compound & symmetry & functional & E_form [eV per atom] & experiment \\
\hline
trigonal SnGe2Te3 & P3m1, No. 156 & rev-vdW-DF2 & -0.16 & - \\
monoclinic ThOCl2 & P21/m, No. 11 & r2SCAN+rVV10 & -3.23 & ThOCl2 (Pbam): formation enthalpy = -1232.2 kJ/mol, or -3.1927 eV/atom (298 K) \\
Cu3AsS4 & P-43m & r2SCAN & -0.27 & Cu3AsS4 (enargite, Pmn21): formation enthalpy = -179 kJ/mol, or -0.2319 eV/atom (298.15 K) \\
double perovskite LuCa2SbO6 & - & r2SCAN & -2.95 & - \\